DFT results

compound, symmetry, functional, range-separation parameter μ [Å⁻¹]
CsKI2, Fm-3m, a fit to the RPA's screening (on r2SCAN's bands), 1.17
O6Pb2TeZn, R-3, a fit to the RPA's screening (on r2SCAN's bands), 1.41
tetragonal Cl5CsPb2, -, a fit to the RPA's screening (on r2SCAN's bands), 1.22
F8Li2PbZr, I-4, a fit to the RPA's screening (on r2SCAN's bands), 1.39
tetragonal AlH4Na, -, a fit to the RPA's screening (on r2SCAN's bands), 1.15
Cd2I6Mg, P-31m, a fit to the RPA's screening (on r2SCAN's bands), 1.18
In2MgSe4, I-4, a fit to the RPA's screening (on r2SCAN's bands), 1.18
demicheleite-(Cl) (BiSCl), Pnma, a fit to the RPA's screening (on r2SCAN's bands), 1.23
Al2BaSe4, Cccm, a fit to the RPA's screening (on r2SCAN's bands), 1.17
I4MgPb, P2/m, a fit to the RPA's screening (on r2SCAN's bands), 1.13
BaI6Mg2, P-31m, a fit to the RPA's screening (on r2SCAN's bands), 1.15
Cl5Cs3Mg, I4/mcm, a fit to the RPA's screening (on r2SCAN's bands), 1.24